Computed values

According to DFT-r2SCAN, Cs4S3Se2Te [P1] has a mixing energy relative to Cs2SeS2 and Cs2SeTe2 in the Cmc21 structure of 14.44 meV atom⁻¹.